First-principles data

We ran r2SCAN on BaS3O9 (P21) (remark: signs depend on the cell's orientation) and found that its piezoelectric charge constant (d14) is 1.0 pC/N, its piezoelectric charge constant (d16) is -3.1 pC/N, its piezoelectric charge constant (d21) is 1.3 pC/N, its piezoelectric charge constant (d22) is 0.3 pC/N, its piezoelectric charge constant (d23) is 1.5 pC/N and its piezoelectric charge constant (d25) is -2.5 pC/N.
When potassium neodymium tetraphosphate (P21) is calculated with r2SCAN (remark: signs depend on the cell's orientation), the piezoelectric charge constant (d14) is 3.8 pC/N, the piezoelectric charge constant (d16) is -0.7 pC/N, the piezoelectric charge constant (d21) is 1.9 pC/N, the piezoelectric charge constant (d22) is 4.4 pC/N, the piezoelectric charge constant (d23) is -2.4 pC/N and the piezoelectric charge constant (d25) is 3.8 pC/N.
When RuZnSbO6 (P42nm) is calculated with r2SCAN and HSE06 (remark: signs depend on the cell's orientation), the piezoelectric charge constant (d15) is -0.4 pC/N, the piezoelectric charge constant (d31) is 0.3 pC/N and the piezoelectric charge constant (d33) is -0.9 pC/N.
When WPtSrO6 (P312) is calculated with r2SCAN (remark: signs depend on the cell's orientation), the piezoelectric charge constant (d14) is 6.9 pC/N and the piezoelectric charge constant (d22) is -2.8 pC/N.